Simulation summary

1. Pd$_4$Pt$_5$(010) slab (space group #71), 8.3 Å film: DFT (r2SCAN) E$_{surf}$ 2.1 J/m^2
2. Ga4AlP4Sb (space group Cm), (010) surface, 7.9 Å film: r2SCAN+rVV10+SOC (remark: doubtful: it includes the strain energy of another functional's geometry) E$_{surf}$ 0.9 J/m^2
3. MoHf$_4$Ge$_3$(100) slab (space group #140), 10.4 Å film: MACE-MPA-0 (machine-learned potential) E$_{surf}$ 1.8 J/m^2
4. VTa$_2$O$_6$(010) slab (space group #12), 7.4 Å film: DFT (PBEsol) E$_{surf}$ 0.9 J/m^2